DD-r²SCANH predicts that kyanite (Al2SiO5) in P-1 has a smallest vertical gap relative to the band gap Eg, both from DD-r2SCANH of 0.12 eV.
r2SCAN meta-GGA gives Ga2Ge2As in I41/amd a bulk elastic modulus of 66 GPa.
r²SCAN+rVV10 predicts that SnSiF6 in R-3m has an E_f of -3.1 eV/atom.
r2SCAN meta-GGA predicts that Ir3Ge (iridium germanide) in I4/mcm has a V/N of 14 Å3/atom.
r2SCAN meta-GGA predicts that V5WSi2 (vanadium tungsten silicide) in Pmn21 has a magnetic moment of 0.0 Bohr magnetons per atom.
r2SCAN meta-GGA predicts that Zr3N4 in Pnma has a bulk elastic modulus of 206 GPa. Experimentally, Zr3N4 (cubic (c-Zr3N4), I-43d) has a bulk modulus of 219 GPa.
the Boltzmann equation for a metal (r²SCAN, scaled by Ziman's formula, with PBEsol's spin-orbit correction) gives Zr5Sn3B (zirconium tin boride) in P63/mcm (spin-orbit: if heavy) a phonon-limited resistivity at 77 K from the Ziman formula (r2SCAN, including any spin-orbit correction) of 9.60 μΩ cm.
r2SCAN meta-GGA predicts that CoNi2Ga2Ge (cobalt nickel gallium germanide) in P212121 has a modulus of rigidity (G) of 81 GPa and a tensile modulus of 208 GPa.
HSE06 hybrid DFT gives Be2SeS in P-4m2 (temperature: 300) a κL along the highest-κL direction (BTE, HSE06, 300 K) of 92.47 W m-1 K-1, a directionally averaged lattice thermal conductivity κL of the isotopically pure crystal at 300 K from the HSE06 phonon BTE of 112.25 W m-1 K-1, a 4-phonon scattering normalised by total scattering for heat-transporting modes at 300 K (phonon Boltzmann equation, HSE06 hybrid DFT) of 4.5 %, a cutoff MFP giving half of the total lattice thermal conductivity at 300 K by the BTE with the HSE06 hybrid functional of 222.6 nm, an a-axis lattice thermal conductivity at 300 K (BTE, HSE06) of 92.47 W m-1 K-1 and a lattice contribution to the thermal conductivity along b at 300 K (Boltzmann transport, HSE06 hybrid functional) of 92.47 W m-1 K-1.
r2SCAN meta-GGA gives CdGa4ON4 in R3m (spin-restricted) a D_calc of 6.48 g/cm3 and a cohesive energy of 4.13 eV/atom.
DFT (PBEsol) predicts that TaAlC2 in R-3m has a V/N of 10 Å3/atom.
r²SCAN with independent particles and G0W0's gap gives tetragonal ZrOS in P4/nmm (gap: G0W0, wavelength: 193, thickness: 500) a spread of the absorption onset energy E_onset between polarisations of 0.33 eV, an α(193 nm) of 146.94 per μm, a photovoltaic efficiency limit for an absorber thickness of 500 nm of 12.0 % and an electronic contribution to the relative permittivity at the independent-particle level of 8.43.